Crystal & Symmetry & Functional & Static relative permittivity \\
\hline
ZnInGaSe₄ & I4̄, no. 82 & DFT (r2SCAN) & 10.2 \\